First-principles data

1. kesterite Ag2ZnSnTe4: r2SCAN+rVV10 gap slope with pressure 42.2 meV/GPa, theoretical gap slope with log volume -1.97 eV, theoretical least direct gap slope with log volume -1.97 eV, hydrostatic bulk modulus 46.7 GPa